DFT results

ωB97X-D3(BJ) predicts that the reactant complex of the gas-phase ligand exchange IrF6 + Al(N(CH3)2)3 → Ir(N(CH3)2)F5 + Al(N(CH3)2)2F (quartet) (remark: spin-contaminated) has an α minus β electron population on the first reactant's atoms of 1.01.
ωB97X-D3(BJ) predicts that the transition state of the gas-phase silylation Co(tmeda)Cl2 + SiH2Cl2 → Co(SiHCl2)(tmeda)Cl + HCl (quartet path; tmeda: tetramethylethylenediamine) has an α minus β electron population on the first reactant's atoms of 2.93.
ωB97X-D3(BJ) predicts that the transition state of the gas-phase oxidative addition WCp2 + SiH2Cl2 → W(SiH2Cl)Cp2Cl (on the triplet surface) has an α minus β electron population on the first reactant's atoms of 1.75.
ωB97X-D3(BJ) gives the reactant complex (RC) for the abstraction Hf(CH3O)4(g) + Br(g) → Hf(CH3O)3(HCHO)(g) + HBr(g) (doublet spin state) an α minus β electron population on the first reactant's atoms of 0.40.